Calculated properties

Crystal & Case & Method & Remark & Quadrupole coupling C_Q of ¹¹⁵In [MHz] \\
\hline
underdense amorphous InGaZnO$_{4}$ of density 5.24 g/cm³ & In atom (bonded to 6 O at 2.06 to 2.32 Å), undefected host, quenched structure no. 3 & HSE06 on r2SCAN geometries & such values missed their lab check, which had only other elements; a learned potential made the glass & -119 \\